DFT results

Q: What does transition-state theory on r2SCAN+rVV10 give for the reaction [O]* + Mo(CO)6 → [O]Mo(CO)5* + CO at a full inhibitor layer of CF3COOH (bound by CF3COOH → C2OF3* + O* + ½ H2; 3.4 per nm²), less one molecule per cell, on clean (110) facet of W (10 Pa gas pressure, 1.48 nm² cell) (remark: not checked against measurements; an upper limit; with estimated vibrations)?
A: The log10 of the net rate per site in s⁻¹, ignoring competing reactions (150 °C) is 4.1, the log10 of the net rate per site in s⁻¹, ignoring competing reactions (250 °C) is 4.1 and the log10 of the net rate per site in s⁻¹, ignoring competing reactions (350 °C) is 4.1.

Q: What does transition-state theory on r2SCAN+rVV10 give for the reaction [C5H9O2]* + HfCp(NMe2)3 → NMe2* + [C5H9O2]Hf(C5H5)(NMe2)2* (HfCp(NMe2)3 = (cyclopentadienyl)tris(dimethylamido)hafnium) at a full inhibitor layer of pivalic acid (bound by tBuCOOH → C5H9O2* + ½ H2; 3.8 per nm²), less one molecule per cell, on clean (0001) facet of Ru (10 Pa gas pressure, 1.57 nm² cell) (remark: not checked against measurements; from a constrained structure, not a true saddle; the final products' energy is unknown; with estimated vibrations)?
A: The log10 of the net rate per site in s⁻¹, ignoring competing reactions (150 °C) is -25.0, the log10 of the net rate per site in s⁻¹, ignoring competing reactions (250 °C) is -21.6 and the log10 of the net rate per site in s⁻¹, ignoring competing reactions (350 °C) is -19.2.

Task: estimate the transition-state theory on r2SCAN+rVV10 result for the reaction MoF6 → MoF5* + F* at a full inhibitor layer of butylphosphonic acid (bound by BuPO3H2 + OH* → PC4H10O3* + H2O; 3.4 per nm²) on a-SiO₂ with a surface OH coverage of 4.1 per nm² (10 Pa gas pressure, 1.45 nm² cell) (remark: not checked against measurements; an unconfirmed saddle; one patch of a glass that a learned potential made; the product can fall back, so it assumes a further step that takes 1 s; the slab has a lower form; with estimated vibrations).
Answer: log10 of the net rate per site in s⁻¹, ignoring competing reactions (250 °C) -13.9, log10 of the net rate per site in s⁻¹, ignoring competing reactions (400 °C) -13.5 and log10 of the net rate per site in s⁻¹, ignoring competing reactions (550 °C) -13.3

Q: What does transition-state theory on rev-vdW-DF2//r2SCAN+rVV10 give for the reaction [C5H7O2]* + Hf(OtBu)4 → OtBu* + [C5H7O2]Hf(OtBu)3 (Hf(OtBu)4 = tetrakis(tert-butoxo)hafnium) at a full inhibitor layer of acetylacetone (enol) (bound by Hacac + NH2* → C5H7O2* + NH3; 3.4 per nm²) on a-Si₃N₄ with 4.3 NH₂/nm² and 4.3 NH/nm² (10 Pa gas pressure, 1.16 nm² cell) (remark: not checked against measurements; crowded by its periodic images; from a constrained structure, not a true saddle; its edge-sharing tetrahedra may be unusually reactive; one patch of a glass that a learned potential made; the final products' energy is unknown; the slab has a lower form; with estimated vibrations)?
A: The log10 of the net rate per site in s⁻¹, ignoring competing reactions (150 °C) is -84.1, the log10 of the net rate per site in s⁻¹, ignoring competing reactions (250 °C) is -69.4 and the log10 of the net rate per site in s⁻¹, ignoring competing reactions (350 °C) is -59.4.